surface-fluorinated β-Ga2O3(010), 11.6 F nm⁻², ligand transfer F* + B(CH3)3 → CH3* + BF(CH3)2, which hands CH3 to a top Ga atom (originally bonded to 3 F and 2 O), 1.37 nm² supercell by r²SCAN+rVV10 (remark: the surface is metastable, as it has a lower form) → length of the newly formed C-Ga bond in the product 1.92 angstrom